First-principles data

| formula | space group | system | theory | remark | result |
|---|---|---|---|---|---|
| Ti₄Pt₄GeSi₃ | R3m, rhombohedral | neutral platinum on the titanium site (site 1 of 4), periodic cell with 36 atoms | optB88-vdW | - | calculated largest energy gap near the Fermi level 0.308 eV; calculated energy gap between occupied and unoccupied states 0.230 eV |
| AlTaC₂ | P3m1, trigonal | gallium-on-aluminum substitution, 1 out of 9 | r²SCAN | - | a-axis lattice constant 3.544 Å; lattice parameter c 4.589 Å; average distance from the dopant site to its 5 nearest neighbors 2.193 Å; relative change in volume per atom 0.817 % |
| InGa₂AlAs₄ | Pmm2, orthorhombic | neutral gallium vacancy (site 1 of 2), periodic cell with 32 atoms | HSE06 | doubtful: a missing or small moment may come from starting with too little spin, or none | calculated largest energy gap near the Fermi level 0.949 eV; calculated energy gap between occupied and unoccupied states 0.000 eV; cell spin magnetic moment 0.000 μ_B; maximum site-projected spin moment 0.000 μ_B |
| Ti5GaSi2 | I4/mcm | neutral Ga vacancy, 32-atom cell | r²SCAN+D3(BJ)-ATM | - | D(E) averaged from about 0.4 eV below to about 0.4 eV above EF 1.092 states/eV per atom |